Computed values

Mn at the Σ5 symmetric tilt grain boundary with [001] tilt axis and (310) GB plane in bcc Mo, Γ = 1/0.78 atoms/nm² / r2SCAN (remark: only its sign was checked against measurements) / Rice-Wang strengthening energy per solute atom (positive = strengthening, negative = embrittling), solute in its most stable site on either fracture surface -1.00 eV / change in work of separation per unit area (solute at its most stable site on either fracture surface) -0.20 J m-2
C at the Σ13 (320)[001] symmetric tilt grain boundary in fcc Cu, one solute atom per 0.69 nm² / PBEsol (remark: only its sign in r2SCAN was checked against measurements) / Rice-Wang strengthening energy per solute atom (positive = strengthening, negative = embrittling), solute in its most stable site on either fracture surface -0.01 eV